Calculated properties

We ran HSE06 on Sc₄IrCuAuIn (space group P2/m, No. 10) and found that its computed energy gap is 0.00 eV.